HSE06 run on PbSnSSe (space group No. 166) finished: calculated E_gap = 0.2 eV
HSEsol run on Ag2NaAsSe4 (space group No. 82), in the Ag2CuAsSe4 lattice finished: calculated E_gap = 1.4 eV
SCAN run on Hf4AlAsN2 (space group No. 187) finished: calculated E_gap = 0.0 eV
HSE06@PBE run on Cd2ZnS3 (space group No. 44) finished: calculated E_gap = 2.3 eV
HSE06 run on PdCuP2 (space group No. 164) finished: calculated E_gap = 0.0 eV
sX-LDA run on AuAlS2 (space group No. 13) finished: calculated E_gap = 1.5 eV
PBEsol run on TiNbSiC (space group P-6m2), on the lattice of TiNbGaC finished: calculated E_gap = 0.0 eV
r²SCAN+D3(BJ) run on PdPt2TeS5 (space group No. 8) (remark: doubtful: the gap is so narrow that the bands may be crossed or inverted) finished: calculated E_gap = 0.1 eV
HSE06 run on K2HfWO6 (space group No. 225) finished: calculated E_gap = 3.4 eV
HSE06 run on Li2Ga2S3Se (space group No. 5) finished: calculated E_gap = 3.9 eV
HSE06 run on RuCuSn (space group No. 129) finished: calculated E_gap = 0.0 eV
HSE06 run on Ca2H3Cl (space group P-3m1) finished: calculated E_gap = 2.6 eV